Computed values

Calculations on an O atom (bonded to 2 Ga and 1 Zn at 1.81 to 2.07 Å) in low-density a-InGaZnO4 model with ρ = 4.75 g·cm⁻³ (defect-free, quenched sample 4) with r2SCAN with semicore states (remark: such values missed their lab check; a learned potential made the glass) yield a quadrupole coupling C_Q of ¹⁷O of 4.17 MHz.
With HSE06 on r2SCAN geometries, we obtain for an O atom (bonded to 3 Ga; 2.91 Å from the defect) at an O vacancy holding two H (charge 0; as two H on metals; the missing O was bonded to 3 Ga; nearest metals Ga at 2.0 Å, Ga at 2.0 Å, Ga at 2.5 Å, Ga at 3.2 Å and Ga at 3.6 Å) in amorphous In-Ga-O with In:Ga = 1:5 (remark: such values missed their lab check; a learned potential made the glass) a quadrupole coupling C_Q of ¹⁷O of 4.89 MHz.
With r2SCAN meta-GGA, we obtain for an O atom (neighbours In at 2.02 Å (which has 5 O), In at 2.04 Å (5 O), In at 2.15 Å (4 O); 3.19 Å from the defect) at an O vacancy (charge 0; the missing O was bonded to 2 In and 1 Ga; nearest metals In at 1.7 Å, In at 1.8 Å, Ga at 2.2 Å, In at 3.6 Å and Zn at 3.8 Å) in a-InGaZnO (In:Ga:Zn = 10:1:1) (remark: such values missed their lab check; a learned potential made the glass; it may ionize in a larger cell) a quadrupole coupling C_Q of ¹⁷O of 4.42 MHz and a field-gradient asymmetry η of 0.47.
Calculations on an O atom (bonded to 2 In and 2 Ga at 1.85 to 2.60 Å) in amorphous In-Ga oxide (In:Ga = 3:1) (defect-free, quenched sample 4) with LAK on r2SCAN geometries (remark: such values missed their lab check; a learned potential made the glass) yield a quadrupole coupling C_Q of ¹⁷O of 2.68 MHz.
Calculations on an O atom (bonded to 3 Ga; 2.93 Å from the defect) at an O vacancy holding one H (charge +1; as H on metal; the missing O was bonded to 3 Ga; nearest metals Ga at 1.7 Å, Ga at 2.7 Å, Zn at 3.2 Å, Ga at 3.3 Å and Zn at 3.5 Å) in a-InGaZnO (In:Ga:Zn = 1:2:1) with LAK on r2SCAN geometries (remark: such values missed their lab check; a learned potential made the glass) yield a quadrupole coupling C_Q of ¹⁷O of 4.67 MHz.
With HSE06 on r2SCAN geometries, we obtain for an O atom (bonded to 2 In and 2 Zn; 3.61 Å from the defect) at an O vacancy holding two H (charge +2; as one H on metal and a hydroxyl; the missing O was bonded to 3 In and 1 Zn; nearest metals In at 2.0 Å, In at 2.5 Å, In at 2.6 Å, Zn at 2.6 Å and In at 3.6 Å) in amorphous In-Ga-Zn oxide (In:Ga:Zn = 5:1:3) (remark: such values missed their lab check; a learned potential made the glass) a quadrupole coupling C_Q of ¹⁷O of 2.68 MHz.
With HSE06 on r2SCAN geometries, we obtain for an O atom (bonded to 1 In, 1 Ga and 1 Zn; 3.03 Å from the defect) at interstitial H (charge -1; as H on metal; nearest metals In at 1.7 Å, In at 2.0 Å, Ga at 2.6 Å, Ga at 2.7 Å and Ga at 3.5 Å) in a-InGaZnO (In:Ga:Zn = 3:2:1) (remark: such values missed their lab check; a learned potential made the glass; usually not the lowest form at this charge) a quadrupole coupling C_Q of ¹⁷O of -3.89 MHz.
With LAK on r2SCAN geometries, we obtain for an O atom (bonded to 1 In, 2 Ga and 1 Zn; 2.91 Å from the defect) at interstitial H (charge +1; as a hydroxyl; nearest metals Ga at 2.4 Å, Zn at 2.5 Å, In at 2.5 Å, Zn at 2.7 Å and In at 2.7 Å) in amorphous In-Ga-Zn oxide (In:Ga:Zn = 4:2:3) (remark: such values missed their lab check; a learned potential made the glass; the sign means little, as η is near 1) a quadrupole coupling C_Q of ¹⁷O of 2.21 MHz.
Calculations on an O atom (bonded to 4 Zn; 3.42 Å from the defect) at interstitial H (charge +1; as a hydroxyl; nearest metals Zn at 2.5 Å, Zn at 2.5 Å, Zn at 2.7 Å, Zn at 2.9 Å and Zn at 3.2 Å) in amorphous Ga-Zn oxide (Ga:Zn = 1:2) with r2SCAN meta-GGA (remark: such values missed their lab check; a learned potential made the glass; includes a lasting rearrangement of the glass) yield a quadrupole coupling C_Q of ¹⁷O of 5.01 MHz and a field-gradient asymmetry η of 0.27.
With HSE06 on r2SCAN geometries, we obtain for an O atom (bonded to 2 Ga and 1 Zn; 2.44 Å from the defect) at an O vacancy (charge +2; the missing O was bonded to 2 In, 1 Ga and 1 Zn; nearest metals In at 2.1 Å, Ga at 2.2 Å, Zn at 2.5 Å, Zn at 3.6 Å and In at 3.6 Å) in a-InGaZnO (In:Ga:Zn = 1:3:2) (remark: such values missed their lab check; a learned potential made the glass) a quadrupole coupling C_Q of ¹⁷O of 5.59 MHz.
Calculations on an O atom (bonded to 2 In and 1 Ga at 1.83 to 2.17 Å) in amorphous In-Ga-O with In:Ga = 1:1 (defect-free, quenched sample 3) with HSE06 on r2SCAN geometries (remark: such values missed their lab check; a learned potential made the glass) yield a quadrupole coupling C_Q of ¹⁷O of 5.06 MHz.
With r2SCAN with semicore states, we obtain for an O atom (bonded to 3 In at 2.02 to 2.27 Å) in amorphous In-Zn-O with In:Zn = 1:1 (defect-free, quenched sample 2) (remark: such values missed their lab check; a learned potential made the glass) a quadrupole coupling C_Q of ¹⁷O of 6.06 MHz.